We ran rev-vdW-DF2 on the band of the antisymmetric C-H stretch of CH3 bonded to Si (6 modes per cell) at the reacting site before the step O-SiMe3* + WF6 → O-WF5* + SiMe3F (earlier: SiMe3(NMe2) binds at O-H and loses NMe2 as HNMe2) on (101) surface of α-cristobalite SiO2 with 4.9 Q³ silanols/nm² (1.6 nm² cell) and found that its avg. bond length (stretching bonds) is 1.103 Å.
We ran rev-vdW-DF2 on the band of the O-H stretch of hydrogen-bonded OH bonded to Si (2 modes per cell) at the reacting site after the step O-H* + MoO2Cl2 → O-MoO2Cl* + HCl on OH–Si(111) with one OH on every atop site (1.2 nm² cell) (remark: an idealized termination; the product may have lower forms) and found that its avg. bond length (stretching bonds) is 0.983 Å.